Computed values

compound & symmetry & system & method & remark & result \\
\hline
homonuclear pair of neutral lutetium atoms in isolation & - & lowest electronic state found, head-on collision, by centre-of-mass energy & scalar-relativistic LDA & not checked against measurements & minimum interatomic separation R_min in a collision at 1 eV 2.083 Å; minimum interatomic separation R_min in a collision at 3 eV 1.923 Å; minimum interatomic separation R_min in a collision at 10 eV 1.689 Å; minimum interatomic separation R_min in a collision at 30 eV 1.448 Å; minimum interatomic separation R_min in a collision at 100 eV 1.186 Å; minimum interatomic separation R_min in a collision at 300 eV 0.964 Å \\
fluorinated monoclinic ZrO2(-111), with 18.0 F per nm² & - & reaction Zr(SCH3)3* + F* + CH3SH(g) → Zr(SCH3)4* + HF(g) at a top Zr atom (originally bonded to 6 F; already out on the surface, 6.4 Å from its lattice site), in a rebuilt form of the surface, 1.33 nm² cell & r²SCAN+rVV10 & not checked against measurements; a state may be metastable; includes a rearrangement of the surface; the surface has many rebuilt forms, and lower ones may exist; the surface is metastable, as it has a lower form & reaction energy of ligand uptake 0.76 eV \\
Ru replacing Si at a (101) twin boundary in NiSi (MnP-type) & - & 0.99 solute atoms per nm² & PBEsol + Landauer transport & the same calculation in r2SCAN missed its lab check on pure metals' clean boundaries; a lower structure may exist; may not be converged & increase in resistance-area product over the clean boundary 0.69 fΩ m²; AR 2.30 fΩ m²; 1 − T̄ (T̄ = mean electron transmission probability) 59.2 %; area-normalized Landauer conductance 0.2578 ×10¹⁵ S/m² \\
3C-SiC(001)-2×1 with the rest of the surface covered by H & - & reaction CH3Cl(g) → CH3* + Cl* (dissociative adsorption) at the two atoms of one dimer (bare Si and bare Si), 1.52 nm² cell & r²SCAN+rVV10 & this method missed its lab check on barriers & activation barrier relative to the adsorbed state 0.44 eV; saddle-point energy relative to the separated reactants -0.29 eV; ΔE‡_rev 4.35 eV \\
aqueous-phase Si–Br bond cleavage by H2O in a Si(SiH3)3–Br cluster representing silicon after halogen etching & - & 4 further explicit waters, in pure water, associative path & ωB97M-V/SMD//B3LYP-D4 & this method missed its lab check; no saddle was found, so a constrained structure stands in for it & Gibbs free energy change at 25 °C from the separated reactants to transition state 1 (Si-O bond-forming step) 32.3 kJ/mol \\
α-quartz SiO2 & P3221 & Mg on Si's site next to interstitial Li, net spin 1 μB at charge +2 and 2 μB at charge +1, in a metastable form at charge +1 & DD-r²SCAN & it has rearranged away from the named sites; the same atoms are lower as another defect & (2+/1+) charge transition level above the VBM 2.08 eV; (2+/1+) charge transition level below the CBM 8.50 eV \\
Ge–Ge bond rupture on H₂O attack in aqueous medium (germanium represented by the cluster Ge(OH)F2–GeH3) & - & 3 further explicit waters, in pure water, an alternative to the lowest path found, direct path with no adduct & PBE0-D3(BJ)/SMD//B3LYP-D4 & this method missed its lab check; ωB97M-V's barriers for Ge and SiGe are far above those from measured etch rates & Gibbs free energy barrier at 25 °C (largest rise from the reactants or any preceding minimum) 170.1 kJ/mol \\
TiB2 & P6/mmm & chromium interstitial & DFT-r2SCAN & not checked against measurements; may not be converged with the cell's size & dissolution energy of Cr, referenced to bulk Cr 9.66 eV \\